According to HSE06 (relaxed in HSE06), the chlorine-on-oxygen substitutional defect in amorphous indium-gallium-zinc oxide (In:Ga:Zn molar ratio of 1:3:6) (O site with Ga–O = 1.83 Å and Zn–O = 1.94, 1.94, 2.40 Å before defect formation) (remark: a learned potential made the glass; not checked against measurements; one site in one model) has a Fermi level, counted upwards from the conduction band minimum, at which the ion takes two electrons and parts into a neutral O vacancy and a distant ion (charge +1) of 0.11 eV.

According to HISS, substitutional F on the O site in amorphous Ga-Zn-O (Ga:Zn = 1:5) (O site originally coordinated by four Zn atoms at 1.90, 1.95, 1.99 and 2.06 Å) (remark: a learned potential made the glass; not checked against measurements; one site in one model) has a Fermi level, counted upwards from the conduction band minimum, at which the ion takes two electrons and parts into a neutral O vacancy and a distant ion (charge +1) of -0.15 eV.

At the HISS level, F on O's site in amorphous InGaZnO4 of low density (5.24 g/cm³) (at an O site originally bonded to Ga at 1.91 Å, Zn at 1.95 Å, In at 2.17 Å) (remark: a learned potential made the glass; not checked against measurements; one site in one model) shows a Fermi level, counted upwards from the conduction band minimum, at which the ion takes two electrons and parts into a neutral O vacancy and a distant ion (charge +1) of -0.05 eV.

According to HSE06 (relaxed in HSE06), substitutional F on the O site in amorphous Ga-Zn-O (Ga:Zn = 2:1) (at an O site with original Ga–O bonds of 1.85 and 2.03 Å and Zn–O bonds of 2.12 and 2.15 Å) (remark: a learned potential made the glass; not checked against measurements; one site in one model) has a Fermi level, counted upwards from the conduction band minimum, at which the ion takes two electrons and parts into a neutral O vacancy and a distant ion (charge +1) of 0.34 eV.

According to HISS, the fluorine-on-oxygen substitutional defect in amorphous indium-gallium-zinc oxide (In:Ga:Zn molar ratio of 3:2:1) (averaged across sites) (remark: a learned potential made the glass; not checked against measurements; some of the neutral vacancies are shallow in r2SCAN, and may ionise in a larger cell) has a Fermi level, counted upwards from the conduction band minimum, at which the ion takes two electrons and parts into a neutral O vacancy and a distant ion (charge +1) of 0.44 eV.

According to DD-PBE0, substitutional F on the O site in amorphous In-Ga-O (In:Ga = 3:1) (O site originally coordinated by two Ga at 1.93 and 1.93 Å and one In at 2.13 Å) (remark: a learned potential made the glass; not checked against measurements; one site in one model) has a Fermi level, counted upwards from the conduction band minimum, at which the ion takes two electrons and parts into a neutral O vacancy and a distant ion (charge +1) of 0.48 eV.

According to DD-PBE0, F on O's site in amorphous In-Zn oxide (In:Zn = 5:1) (at an O site originally bonded to In at 2.06 Å, In at 2.13 Å, In at 2.24 Å) (remark: a learned potential made the glass; not checked against measurements; one site in one model) has a Fermi level, counted upwards from the conduction band minimum, at which the ion takes two electrons and parts into a neutral O vacancy and a distant ion (charge +1) of 0.60 eV.

According to HISS, substitutional F on the O site in amorphous Ga-Zn-O (Ga:Zn = 1:2) (O site originally coordinated by four Zn atoms at 1.90, 1.92, 1.95 and 2.04 Å) (remark: a learned potential made the glass; not checked against measurements; one site in one model) has a Fermi level, counted upwards from the conduction band minimum, at which the ion takes two electrons and parts into a neutral O vacancy and a distant ion (charge +1) of -0.12 eV.

According to HSE06, the chlorine-on-oxygen substitutional defect in amorphous indium-gallium-zinc oxide (In:Ga:Zn molar ratio of 2:3:1) (at an O site with original Ga–O bonds of 1.94 and 2.06 Å and In–O bonds of 2.23 and 2.37 Å) (remark: a learned potential made the glass; not checked against measurements; one site in one model) has a Fermi level, counted upwards from the conduction band minimum, at which the ion takes two electrons and parts into a neutral O vacancy and a distant ion (charge +1) of 0.82 eV.

At the HSE06 level, the fluorine-on-oxygen substitutional defect in amorphous indium-gallium-zinc oxide (In:Ga:Zn molar ratio of 1:1:4) (at an O site with original Ga–O bonds of 1.84 and 1.88 Å and Zn–O bonds of 2.02 and 2.25 Å) (remark: a learned potential made the glass; not checked against measurements; one site in one model; includes a lasting rearrangement of the glass) shows a Fermi level, counted upwards from the conduction band minimum, at which the ion takes two electrons and parts into a neutral O vacancy and a distant ion (charge +1) of 0.63 eV.

According to r2SCAN, the fluorine-on-oxygen substitutional defect in amorphous indium-gallium-zinc oxide (In:Ga:Zn molar ratio of 3:1:1) (parent site O, CN = 3: Zn (1.91 Å), In (2.02 Å), In (2.03 Å)) (remark: a learned potential made the glass; not checked against measurements; one site in one model) has a Fermi level, counted upwards from the conduction band minimum, at which the ion takes two electrons and parts into a neutral O vacancy and a distant ion (charge +1) of 0.55 eV.

According to HISS, F on O's site in amorphous In-Ga-Zn oxide (In:Ga:Zn = 1:3:2) (at an O site originally bonded to Ga at 1.82 Å, Ga at 1.88 Å, Zn at 1.94 Å) (remark: a learned potential made the glass; not checked against measurements; one site in one model) has a Fermi level, counted upwards from the conduction band minimum, at which the ion takes two electrons and parts into a neutral O vacancy and a distant ion (charge +1) of -0.17 eV.

According to DD-PBE0, substitutional F on the O site in amorphous In-Ga-O (In:Ga = 1:5) (O site, originally CN = 3 with r(O–Ga) = 1.85, 1.90, 1.91 Å) (remark: a learned potential made the glass; not checked against measurements; one site in one model) has a Fermi level, counted upwards from the conduction band minimum, at which the ion takes two electrons and parts into a neutral O vacancy and a distant ion (charge +1) of -0.22 eV.

At the DD-PBE0 level, the fluorine-on-oxygen substitutional defect in amorphous indium-gallium-zinc oxide (In:Ga:Zn molar ratio of 10:1:1) (O site, originally CN = 3 with r(O–In) = 2.01, 2.12, 2.14 Å) (remark: a learned potential made the glass; not checked against measurements; one site in one model) shows a Fermi level, counted upwards from the conduction band minimum, at which the ion takes two electrons and parts into a neutral O vacancy and a distant ion (charge +1) of 0.28 eV.

According to r2SCAN, substitutional F on the O site in amorphous In-Zn-O (In:Zn = 2:1) (O site, originally CN = 3 with r(O–In) = 2.05, 2.11, 2.13 Å) (remark: a learned potential made the glass; not checked against measurements; one site in one model; includes a lasting rearrangement of the glass) has a Fermi level, counted upwards from the conduction band minimum, at which the ion takes two electrons and parts into a neutral O vacancy and a distant ion (charge +1) of 0.86 eV.

According to DD-PBE0, a single Cl-for-O substitution in amorphous-phase Ga<sub>2</sub>O<sub>3</sub> (O site, originally CN = 3 with r(O–Ga) = 1.86, 1.86, 1.91 Å) (remark: a learned potential made the glass; not checked against measurements; one site in one model) has a Fermi level, counted upwards from the conduction band minimum, at which the ion takes two electrons and parts into a neutral O vacancy and a distant ion (charge +1) of -1.07 eV.

At the DD-PBE0 level, the fluorine-on-oxygen substitutional defect in amorphous indium-gallium-zinc oxide (In:Ga:Zn molar ratio of 2:1:2) (host O site with Zn/Ga/In/In neighbours originally at 1.88/2.07/2.16/2.34 Å) (remark: a learned potential made the glass; not checked against measurements; one site in one model) shows a Fermi level, counted upwards from the conduction band minimum, at which the ion takes two electrons and parts into a neutral O vacancy and a distant ion (charge +1) of 0.53 eV.

At the HSE06 (relaxed in HSE06) level, substitutional Cl on the O site in amorphous In-Zn-O (In:Zn = 1:1) (parent site O, CN = 3: Zn (1.95 Å), In (2.05 Å), In (2.11 Å)) (remark: a learned potential made the glass; not checked against measurements; one site in one model; includes a lasting rearrangement of the glass) shows a Fermi level, counted upwards from the conduction band minimum, at which the ion takes two electrons and parts into a neutral O vacancy and a distant ion (charge +1) of 0.77 eV.

At the HSE06 (relaxed in HSE06) level, substitutional F on the O site in amorphous In-Ga-O (In:Ga = 1:1) (O site originally coordinated by two Ga at 1.84 and 1.85 Å and one In at 2.18 Å) (remark: a learned potential made the glass; not checked against measurements; one site in one model) shows a Fermi level, counted upwards from the conduction band minimum, at which the ion takes two electrons and parts into a neutral O vacancy and a distant ion (charge +1) of 0.41 eV.

According to HISS, substitutional F on the O site in amorphous In-Ga-O (In:Ga = 2:1) (parent site O, CN = 3: Ga (1.83 Å), In (2.03 Å), In (2.11 Å)) (remark: a learned potential made the glass; not checked against measurements; one site in one model) has a Fermi level, counted upwards from the conduction band minimum, at which the ion takes two electrons and parts into a neutral O vacancy and a distant ion (charge +1) of 0.51 eV.

According to HSE06, Cl on O's site in amorphous In-Ga oxide (In:Ga = 1:2) (mean over sites) (remark: a learned potential made the glass; not checked against measurements) has a Fermi level, counted upwards from the conduction band minimum, at which the ion takes two electrons and parts into a neutral O vacancy and a distant ion (charge +1) of 0.48 eV.

According to HSE06 (relaxed in HSE06), the fluorine-on-oxygen substitutional defect in amorphous indium-gallium-zinc oxide (In:Ga:Zn molar ratio of 1:4:1) (O site originally coordinated by two Ga at 1.82 and 1.83 Å and one Zn at 2.02 Å) (remark: a learned potential made the glass; not checked against measurements; one site in one model; it settled at another place or with other bonds; includes a lasting rearrangement of the glass) has a Fermi level, counted upwards from the conduction band minimum, at which the ion takes two electrons and parts into a neutral O vacancy and a distant ion (charge +1) of 0.22 eV.

At the r2SCAN level, substitutional F on the O site in amorphous Ga-Zn-O (Ga:Zn = 5:1) (O site, originally CN = 3 with r(O–Ga) = 1.83, 1.84, 1.92 Å) (remark: a learned potential made the glass; not checked against measurements; one site in one model; includes a lasting rearrangement of the glass) shows a Fermi level, counted upwards from the conduction band minimum, at which the ion takes two electrons and parts into a neutral O vacancy and a distant ion (charge +1) of -0.41 eV.

At the HSE06 (relaxed in HSE06) level, substitutional F on the O site in amorphous In-Zn-O (In:Zn = 1:5) (O site originally coordinated by four Zn atoms at 1.96, 1.99, 2.01 and 2.09 Å) (remark: a learned potential made the glass; not checked against measurements; one site in one model; includes a lasting rearrangement of the glass) shows a Fermi level, counted upwards from the conduction band minimum, at which the ion takes two electrons and parts into a neutral O vacancy and a distant ion (charge +1) of 0.90 eV.